Pd6InSb in P4/mmm was studied in r²SCAN+SOC, where its density of electronic states g(E) within roughly 0.4 eV on either side of the Fermi level equals 0.401 states/eV per atom. trigonal Ni₂SrF₆(112̄0) surface in P3̄1m (10.4 Å thick) was studied in WC (remark: doubtful: it includes the strain energy of another functional's geometry), where its surface energy equals 0.77 J/m2. orthorhombic Cd₅S₃Te₂ in Imm2 was studied in r2SCAN, where its electron band mass equals 0.11 m_0. A neutral palladium vacancy defect in tetragonal Al₃PdCo₂ in P4/mmm (supercell of 24 atoms) was studied in LDA, where its density of electronic states g(E) within roughly 0.4 eV on either side of the Fermi level equals 0.449 states/eV per atom.